## Ta3CrAl2C2 (space group P3m1), +1% biaxial strain in the (0001) plane
r²SCAN results
density of states N(E) averaged over approximately E_F ± 0.2 eV: 0.364 states/eV per atom
energy relative to the unstrained structure: 3.086 meV per atom
avg. in-plane stress (+ = tension): 3.622 GPa

## Co4NiAg3 (space group R-3m, rhombohedral)
AM05 results
density of states N(E) averaged over approximately E_F ± 0.2 eV: 1.291 states/eV per atom
spin polarisation in the vicinity of the Fermi level: -76.63 %
largest atomic spin magnetic moment: 1.780 Bohr magnetons

## Cu6In2BiSb (space group P-6m2, hexagonal)
WC results
remark: doubtful: the k-mesh, or the interpolation on it, may be too coarse
density of states N(E) averaged over approximately E_F ± 0.2 eV: 0.429 states/eV per atom

## D022 NbAl3, (110) biaxial strain, ε_∥ = +2%, ε_⊥ = 0
HISS results
density of states N(E) averaged over approximately E_F ± 0.2 eV: 0.119 states/eV per atom
energy relative to the unstrained structure: 14.08 meV per atom
avg. in-plane stress (+ = tension): 6.881 GPa

## CoNiAl2 (space group Pmma, orthorhombic)
LDA results
density of states N(E) averaged over approximately E_F ± 0.2 eV: 0.556 states/eV per atom

## HfPd8 (space group I4/mmm), +3% uniaxial strain along [001], other dimensions held
PBEsol results
density of states N(E) averaged over approximately E_F ± 0.2 eV: 0.995 states/eV per atom
energy relative to the unstrained structure: 10.17 meV per atom
uniaxial tensile stress (negative in compression): 6.803 GPa

## PdAuAg2Sn6 (space group P2)
PBEsol results
density of states N(E) averaged over approximately E_F ± 0.2 eV: 0.406 states/eV per atom

## CsCl-type YSb (space group Pm-3m)
LAK results
density of states N(E) averaged over approximately E_F ± 0.2 eV: 0.694 states/eV per atom

## NiCu2 (space group C2/m, monoclinic), at 16 GPa
r²SCAN results
density of states N(E) averaged over approximately E_F ± 0.2 eV: 0.621 states/eV per atom

## PdNiAu6 (space group I4/mmm), +1% biaxial strain in the (001) plane
PBEsol results
density of states N(E) averaged over approximately E_F ± 0.2 eV: 0.482 states/eV per atom
energy relative to the unstrained structure: 0.404 meV per atom
avg. in-plane stress (+ = tension): 0.586 GPa

## NiGeTe2 (space group P4/nmm)
rev-vdW-DF2 results
density of states N(E) averaged over approximately E_F ± 0.2 eV: 0.650 states/eV per atom

## Au6InSn (space group Cmmm, orthorhombic), applied [100]–[010] shear of +2.25%
r²SCAN results
density of states N(E) averaged over approximately E_F ± 0.2 eV: 0.345 states/eV per atom
energy relative to the unstrained structure: 0.480 meV per atom
stress in shear: 0.374 GPa

## Ta3Zr2CN4 (space group P3m1)
r2SCAN+SOC results
density of states N(E) averaged over approximately E_F ± 0.2 eV: 0.507 states/eV per atom

## Zr2Au2C (space group R-3m, rhombohedral), fixed Ti2Au2C cell
vdW-DF-cx results
density of states N(E) averaged over approximately E_F ± 0.2 eV: 0.340 states/eV per atom

## 1T-TiSe2, -0.75% [11-20] uniaxial strain
LDA results
density of states N(E) averaged over approximately E_F ± 0.2 eV: 0.326 states/eV per atom
⟨v_F⟩: 4.206 10⁵ m/s
energy relative to the unstrained structure: 0.432 meV per atom
uniaxial tensile stress (negative in compression): -0.857 GPa

## GeSbS (space group C2/m, monoclinic)
r2SCAN+rVV10 results
density of states N(E) averaged over approximately E_F ± 0.2 eV: 0.166 states/eV per atom